{"formula": "CuHg2InSe4", "sg": "I-4", "case": "temperature: 300", "xc": "HSE06", "4-phonon scattering normalised by total scattering for heat-transporting modes at 300 K (phonon Boltzmann equation, HSE06 hybrid DFT) [%]": 31.7, "thermal-conductivity-weighted median phonon mean free path at 300 K from HSE06 BTE calculations [nm]": 60.2}
{"formula": "MgVO3", "sg": "Cmcm", "xc": "HSE06, on the structure from r2SCAN", "electronic part of the relative permittivity (ε_el)": 2.99}
{"formula": "Na5Gd4Si4O16F", "sg": "I-4", "xc": "r2SCAN", "remark": "the magnetic order is undecided", "maximum local magnetic moment [μ_B]": 6.87, "saturation magnetic polarisation J_s [T]": 0.00, "energy gain of the FM state over the most stable alternative spin configuration [meV per magnetic atom]": -1}
{"formula": "Li2CdTiO4", "sg": "Pmn2_1", "case": "(010) slab", "xc": "r2SCAN", "specific surface energy [J/m^2]": 0.49}
{"formula": "CsAgTe2", "sg": "C2/m", "case": "(001) slab", "xc": "r2SCAN+rVV10", "ionization energy [eV]": 3.52}
{"formula": "La3FeO6", "sg": "Cmc2_1", "xc": "HSE06, on the structure from r2SCAN, of the electrons alone, at long wavelengths", "birefringence Δn": 0.036, "RI": 2.000}
{"formula": "Nb2Te", "sg": "P4/nmm", "xc": "r2SCAN+D4", "total magnetic moment per atom [Bohr magnetons per atom]": 0.00}
{"formula": "ScAsO3", "sg": "Pnma", "xc": "HSE06", "computed VBM–CBM gap [eV]": 3.21}